Simulation summary

Crystal  System  Theory  Remark  Result
regular Si-Si bond with added NH near the interface of Si4O5N2 on Si(001)  0.1 Å into the a-Si$_{4}$O$_{5}$N$_{2}$ from interface 2  TASK  one site in one model; one charge is only metastable; a lower structure may be missing; the passivant doesn't stay bonded at the defect; the defect moves or rebonds away from this site; the same calculation in HSE06 missed its lab check  (+2/0) charge transition level above the Si VBM -0.91 eV; (+1/0) charge transition level above the Si VBM -1.57 eV
2H-AlN  (Ti$_{\mathrm{Al}}$–Y$_{\mathrm{Al}}$) defect complex, charge -1, spin 1, about Cs symmetry, nucleus: Al with 4 N at 1.84 to 1.90 Å, 3.15 Å from the atom with the most spin, mean of 2 alike  HSE  -  ²⁷Al nuclear quadrupole coupling constant (NQCC) -3.81 MHz; EFG asymmetry parameter η 0.47; Voronoi atomic spin population ρ 0.008 electrons; s-orbital spin population in the atom's PAW sphere 0.001 electrons; N$_{p}$↑ − N$_{p}$↓ in the atom's PAW sphere 0.002 electrons; integrated d spin density inside the atomic PAW sphere 0.001 electrons
unpassivated Ge(100) reconstructed into asymmetric dimers with p(2×2) periodicity  band of the Ge-O stretch of O bonded to Ge and Mo (one mode per cell) at the reacting site after the step MoO2Cl* → MoO2* + Cl* (earlier: MoO2Cl2 dissociates at its bond to Cl), lateral cell size 1.3 nm²  rev-vdW-DF2  not checked against measurements; the product may have lower forms  IR band intensity per simulation cell (electric field along the surface normal) 8.5 km/mol
amorphous InGaZnO4 of low density (5.24 g/cm³)  In atom (bonded to 5 O; 2.56 Å from the defect) at an O vacancy with one H 3.9 Å away (charge -1; as H on metal; the missing O was bonded to 2 In and 1 Ga; the metals nearest to the vacant site are In at 1.6 Å, In at 2.0 Å, In at 2.9 Å, In at 3.5 Å and Ga at 3.5 Å)  LAK on r2SCAN geometries  such values missed their lab check, which had only other elements; a learned potential made the glass; metals trap two of the electrons, and in HSE06 such forms are almost never as stable as charge +1  C_Q(¹¹⁵In) 335 MHz